First-principles data

rhombohedral CsICl2(10-11)/cubic PbSe(110) interface; r2SCAN+rVV10; work of separation: 0.638 J/m²; shortest distance across: 2.59 Å; interface dipole: 1.40 eV
rhombohedral Al2O3(01-12)/half-Heusler LiZnN(100) interface, coincidence cell 2; r2SCAN+rVV10; work of separation: 2.10 J/m²; shortest distance across: 1.79 Å; interface dipole: 1.05 eV
tetragonal SnO2(100)/orthorhombic SrZrO3(001) interface; r2SCAN+rVV10; work of separation: 2.71 J/m²; shortest distance across: 1.99 Å; interface dipole: 2.11 eV
rhombohedral ZnTiO3(10-14)/monoclinic MgWO4(110) interface; r2SCAN+rVV10; work of separation: 1.43 J/m²; shortest distance across: 2.09 Å; interface dipole: 0.803 eV
trigonal La2O3(0001)/monoclinic Zn2V2O7(110) interface; r2SCAN+rVV10; work of separation: 1.33 J/m²; shortest distance across: 1.92 Å; interface dipole: -1.82 eV
tetragonal WSi2(110)/cubic SiGe(110) interface; r2SCAN+rVV10 (remark: this method failed a lab check: work of separation); work of separation: 2.47 J/m²
Ni(001) on TaN-ended TaN(0001) (ε-TaN structure); r2SCAN+rVV10; work of separation: 3.11 J/m²; work of adhesion (at most twice the metal's surface energy): 3.11 J/m²; contact angle: 86.1 degrees; spacing: 1.87 Å
trigonal MgBr2(0001)/tetragonal K2HgO2(110) interface, coincidence cell 2; r2SCAN+rVV10; work of separation: 0.196 J/m²; shortest distance across: 3.42 Å; interface dipole: -0.0393 eV
tetragonal MoO2(001)/orthorhombic TiSi(210) interface; r2SCAN+rVV10; work of separation: 2.64 J/m²; shortest distance across: 1.74 Å; contact potential: -0.167 eV
cubic Ge(110)/perovskite YScO3(001) interface; r2SCAN+rVV10; work of separation: 1.54 J/m²; shortest distance across: 1.93 Å; interface dipole: 1.41 eV
orthorhombic MoO3(100)/trigonal CaMg2As2(0001) interface; r2SCAN+rVV10; work of separation: 1.21 J/m²; shortest distance across: 1.96 Å; interface dipole: 3.09 eV
orthorhombic V2MoO8(010)/orthorhombic MoO3(100) interface; r2SCAN+rVV10; work of separation: 0.495 J/m²; shortest distance across: 2.27 Å; interface dipole: 0.408 eV